DFT results

Compound & Symmetry & System & Method & Remark & Net magnetic moment [μB per atom] & measured \\
\hline
Co4SiGe & Pmn21 & - & r²SCAN & - & 0.53 & - \\
MoAg7 & No. 139 & - & r²SCAN & not the ground state & 0.00 & - \\
PuCoC2 & No. 38 & (001)-plane biaxial strain: +2.25% & r²SCAN & - & 1.23 & - \\
Na6CrFeSi2C2O14 & No. 6 & - & r²SCAN & not the ground state & 0.31 & - \\
RhMnSe4 & No. 12 & - & SOGGA & - & 0.45 & - \\
Mn4Co8ZnIn3 & No. 221 & (110)-plane biaxial strain: +1% & vdW-DF2 & - & 0.99 & - \\
VO & No. 119 & - & r²SCAN & - & 0.00 & - \\
YZrCo2 & No. 123 & - & MS0 & doubtful & 0.38 & - \\
Fe4S5 & No. 63 & - & GGA-PBEsol & - & 0.54 & - \\
BaCaMnO4 & No. 42 & - & HLE16 & - & 0.00 & - \\
Cr2GaN & R3m & spins alternating (11-20) planes & PBEsol+SOC & - & 0.00 & - \\
Nb3Co8Ag & No. 156 & under 12 GPa & GGA-PBEsol & - & 0.17 & - \\
VHf3S7Se & No. 156 & - & rVV10 & - & 0.09 & - \\
NiTi & P31m & at 8 GPa & GGA-PBEsol & - & 0.00 & - \\
VTe2 & No. 160 & under 1.5 GPa & LDA & doubtful: differences from other cells or methods may come from unequal k-meshes, smearings or other settings & 0.17 & - \\
L21 Co2FeAl & - & - & GGA-PBEsol & - & 1.23 & saturation moment per atom = 1.32 μB (low temperature compared to Tc, SQUID magnetometry) \\
NdOI & P4/nmm & - & LDA+U+SOC & - & 0.97 & - \\
TaCo2In & No. 123 & - & v2-sregTM & - & 0.51 & - \\
PrVOSe2 & No. 12 & - & optPBE-vdW & - & 0.80 & - \\
Mn3IrRhSe8 & Cm & - & LDA & not the ground state & 0.82 & - \\
MnFePtNi5 & Amm2 & - & r2SCAN+rVV10 & - & 1.36 & - \\
Mg2V3O8 & No. 12 & - & WC & - & 0.08 & - \\
TiCrIrZn & F-43m & -1% uniaxial strain along [001] & optB88-vdW & - & 0.73 & - \\
WNi7 & Fm-3m & - & HSE & doubtful & 0.27 & - \\